{"compound": "Sc(acac)3 adsorbed on Al/Sc-terminated Al3Sc(111) precovered with 1.5 acac per nm²", "system": "2.03 nm² cell, acac: acetylacetonate", "method": "rev-vdW-DF2", "longest Sc-O bond length within the adsorbate [Å]": 2.25, "longest C-O bond length within the adsorbate [Å]": 1.48}